- amorphous InGaZnO4 (a-InGaZnO4), metal atom (of those within 4 Å) whose 1s level changes most at interstitial H (charge +1): HSE06 ΔSCF on r2SCAN geometries (remark: not checked against measurements; a learned potential made the glass; some sites aren't minima in HSE06; some sites include a lasting rearrangement of the glass) intersite spread in the chemical shift of the Zn 2p photoelectron binding energy (1σ, restricted to the 25 sites where that atom is Zn) 0.32 eV
- amorphous mixed oxide of indium, gallium and zinc in the atomic proportions 1:3:2, metal atom (of those within 4 Å) whose 1s level changes most at an O vacancy (charge +2): LAK ΔSCF on r2SCAN geometries (remark: not checked against measurements; a learned potential made the glass; most sites include a lasting rearrangement of the glass) intersite spread in the chemical shift of the Zn 2p photoelectron binding energy (1σ, restricted to the 9 sites where that atom is Zn) 0.62 eV
- amorphous In-Ga-Zn oxide (In:Ga:Zn = 5:1:6), nearest metal to an H on metal at an O vacancy holding one H (charge +1): r2SCAN ΔSCF (remark: not checked against measurements; a learned potential made the glass; some sites include a lasting rearrangement of the glass) intersite spread in the chemical shift of the Zn 2p photoelectron binding energy (1σ, restricted to the 4 sites where that atom is Zn) 0.14 eV
- a-In-Zn-O (cation ratio In:Zn = 1:2), metal atom (of those within 4 Å) whose 1s level changes most at an O vacancy (charge +2): LAK ΔSCF on r2SCAN geometries (remark: not checked against measurements; a learned potential made the glass; some sites include a lasting rearrangement of the glass) intersite spread in the chemical shift of the Zn 2p photoelectron binding energy (1σ, restricted to the 4 sites where that atom is Zn) 0.24 eV
- amorphous In-Ga-Zn oxide (In:Ga:Zn = 2:1:3), nearest metal to an H on metal at interstitial H (charge -1): HSE06 ΔSCF on r2SCAN geometries (remark: not checked against measurements; a learned potential made the glass; some sites aren't minima in HSE06; most sites probably have a lower form) intersite spread in the chemical shift of the Zn 2p photoelectron binding energy (1σ, restricted to the 4 sites where that atom is Zn) 0.47 eV